Computed values

According to DFT (PBEsol), Al<sub>4</sub>ZnCdO<sub>8</sub> (space group R3m, No. 160) has a calculated band gap of 2.3 eV. In the lab, HfO2 (phase not stated) at ambient pressure shows a band gap of 5.8 eV. According to WC, hafnium(IV) oxide (space group Pca2<sub>1</sub>, No. 29) (10 GPa) has a calculated band gap of 4.4 eV. At the evGW0@r2SCAN level, GaAlTe<sub>3</sub> (space group Cc, No. 9) shows a calculated band gap of 1.4 eV. According to r2SCAN meta-GGA, Al<sub>4</sub>CaAs<sub>4</sub>Se (space group R3m, No. 160) has a calculated band gap of 1.6 eV. At the HSE06 hybrid DFT level, Lu<sub>2</sub>C<sub>3</sub>N<sub>6</sub> (space group C2/m, No. 12) (in the Y<sub>2</sub>C<sub>3</sub>N<sub>6</sub> lattice) shows a calculated band gap of 3.6 eV. According to HSE06 hybrid DFT, HgTl2PbCl4 (space group C2/m) has a calculated band gap of 2.9 eV. According to HSE12, HfV2B6 (space group P6/mmm) has a calculated band gap of 0.0 eV. According to HSE06 hybrid DFT, Bi<sub>6</sub>Zr<sub>2</sub>HfCa<sub>3</sub> (space group C2/m, No. 12) has a calculated band gap of 0.0 eV. According to HSE06 hybrid DFT, Al<sub>4</sub>RhCu<sub>3</sub> (space group Cmmm, No. 65) has a calculated band gap of 0.0 eV. According to DFT-LDA, Rh<sub>3</sub>NbTi<sub>2</sub> (space group P4/mmm, No. 123) has a calculated band gap of 0.0 eV. According to HSE06 hybrid DFT, Hf2ZrTi3N6 (space group C2/m) has a calculated band gap of 0.0 eV. At the DFT (PBEsol) level, Ba2Ag5LaSe5S (space group Cm) (+1% biaxial strain in the (010) plane) shows a calculated band gap of 1.0 eV. At the HSE06 hybrid DFT level, TlBr<sub>2</sub>I (space group P6<sub>3</sub>/mmc, No. 194) shows a calculated band gap of 2.8 eV. According to DFT (PBEsol), V<sub>3</sub>Ta<sub>2</sub>TiC<sub>3</sub> (space group P3m1, No. 156) has a calculated band gap of 0.0 eV. According to HSEsol, In<sub>2</sub>AuAg (space group Amm2, No. 38) has a calculated band gap of 0.0 eV. According to DD-RSH-CAM, C2HgN2S2 (space group C2/m) (at 1.5 GPa) has a calculated band gap of 4.5 eV.